Computed values

rev-vdW-DF2 run on (101)-oriented alpha-cristobalite SiO2 with 4.9 Q3 Si-OH surface sites per nm², band of the Si-O stretch of OH bonded to Si (the higher in wavenumber of 2 such; one mode per cell) at the reacting site after the step O-Ru(EtCp)* + N2H4 → O-Ru(NHNH2)* + EtCpH (earlier: Ru(EtCp)(dmpd) binds at O-H and loses dmpd as Hdmpd; dmpd = 2,4-dimethylpentadienyl), 1.6 nm² cell (remark: the product may have lower forms) finished: mean internuclear distance r of the bonds taking part in the stretch = 1.619 Å